compound  space group  method  vibrational free energy (50 K) [meV/atom]  vibrational free energy (100 K) [meV/atom]  vibrational free energy (200 K) [meV/atom]  vibrational free energy (298 K) [meV/atom]  vibrational free energy (600 K) [meV/atom]  vibrational free energy (1000 K) [meV/atom]
Ca3Fe2Si3O12  Ia-3d  r²SCAN+U  82  81  75  63  -7  -153